SevenNet-l3i5 (machine-learned potential) run on ordered Zr₀.₅Ti₀.₅Pd (P4/mmm) finished: Voigt–Reuss–Hill shear modulus = 14.72 GPa, Young's modulus E in the Hill approximation = 42.74 GPa, second-order elastic constant C11 = 154.6 GPa, second-order elastic constant C12 = 151.0 GPa, second-order elastic constant C13 = 134.7 GPa, second-order elastic constant C33 = 187.4 GPa
DFT-HSE06 run on lithium orthoniobate (Pmn2₁) finished: calculated E_gap = 7.1 eV
DFT-HSE06 run on CdZnGeO4 (Cmcm), neutral O vacancy (4-fold site), 28-atom cell finished: calculated largest gap near E_F = 2.245 eV, calculated energy gap between occupied and unoccupied states = 2.245 eV
HISS run on BY (Cmcm), (100) slab, 8.8-Å-thick slab finished: vacuum work function = 3.8 eV
LDA+U run on Ca7CuPt2O12 (C2), Bi substituting for Pt, 1 in 4 finished: total magnetization of the cell = 1 Bohr magnetons, largest local spin magnetic moment μ_spin = 0.571 Bohr magnetons
rVV10 run on As₇P (P1) finished: bulk modulus B = 31 GPa
N12-SX run on YAgSSe (P21), (100) surface, 12.5 Å film finished: ionization potential = 5.5 eV
DFT-r2SCAN run on CaN₂Zr (R3̄m), neutral hydrogen interstitial (Hᵢ), 28 atoms/cell finished: largest atomic shift in the host crystal = 0.116 Å
DFT-r2SCAN run on GaSiTe₄ (I4̄), gallium-site germanium (GeGa), substituted fraction x = 1/8 finished: ΔE_sub = 0.4 eV
DFT-r2SCAN run on Ge₃LaRu (I4mm), neutral germanium vacancy (VGe) (5-fold site), 25 atoms/cell finished: N(E) within ~0.4 eV of E_F = 0.459 states/eV per atom
PBEsol+DMFT run on CuPd₃Zn (Cmcm), (110) slab, 7.9-Å-thick slab (remark: doubtful: differences from other cells or methods may come from unequal k-meshes, smearings or other settings) finished: quasiparticle mass enhancement = 1.002
HSE06+D3 run on ordered ZrSe₁.₅Te₀.₅ (C2/m), nanosheet, 2L finished: energy of cleavage = 0.2 J/m²
r2SCAN+D4 run on SiSe (Cmc21), sheet, 2 layers finished: electron effective mass = 0.32 m_0
PET-OMat-S (machine-learned potential) run on CoPdSi (P4/nmm) finished: lowest ω_opt(Γ) (< 0 if imaginary) = 112.4 cm^-1
TM run on Cr₄ScTa (F4̄3m), tantalum-site molybdenum (MoTa), Mo doping level: 12.5% finished: N(E) within ~0.4 eV of E_F = 0.644 states/eV per atom
DFT-PBEsol run on NSc₈Se₇ (Fmmm), dopants on nearby sites (remark: doubtful) finished: pair binding energy (negative = bound) = -0.049 eV